{"compound": "Dy2O3", "space_group": "Ia-3", "system": "interstitial Ti, with the pure elements as reservoirs", "method": "r2SCAN with HSE06 band edges", "remark": "a lower state may be missing; an unsure finite-size correction; the guest's 4f shell is frozen; not checked against measurements", "energy of defect formation with the Fermi level at the gap centre [eV]": -0.04, "favoured charge state with the Fermi energy at the middle of the band gap [e]": 3}
{"compound": "alpha-AlF3", "space_group": "R-3c", "system": "interstitial Ag, with the pure elements as reservoirs", "method": "r2SCAN with HSE06 band edges", "remark": "a lower state may be missing; not checked against measurements", "energy of defect formation with the Fermi level at the gap centre [eV]": 2.42, "favoured charge state with the Fermi energy at the middle of the band gap [e]": 1}
{"compound": "ordered Ga0.25Al0.75P", "space_group": "P-43m, cubic", "system": "sodium interstitial defect (Na_i), ordered alloy, chemical potentials referenced to the elemental phases", "method": "r2SCAN with HSE06 band edges", "remark": "a lower state may be missing; not checked against measurements", "energy of defect formation with the Fermi level at the gap centre [eV]": 1.05, "favoured charge state with the Fermi energy at the middle of the band gap [e]": 1}
{"compound": "Si2CN4", "space_group": "Aea2, orthorhombic", "system": "rhenium atom occupying a carbon lattice site (Re_C), using elemental reference phases for the atomic chemical potentials", "method": "rev-vdW-DF2 with HSE06 band edges", "remark": "not converged with the cell's size; not checked against measurements", "energy of defect formation with the Fermi level at the gap centre [eV]": 3.68, "favoured charge state with the Fermi energy at the middle of the band gap [e]": -1}